Calculated properties

Q: What does TASK give for O interstitial near the amorphous Al₂O₃/amorphous In₃GaZn₂O₈ interface (1.5 Å into the amorphous Al2O3 from interface 2, bonded to 2 O at charge +2, bonded to 2 Al + 1 Ga at charge -2) (remark: one site in one model; one charge is only metastable; the glass itself may hold the carrier; not converged with the cell's size; its depth differs with its charge; the same calculation in HSE06 missed its lab check)?
A: The transition level above valence band of amorphous In3GaZn2O8 (+2/+1) is -0.68 eV.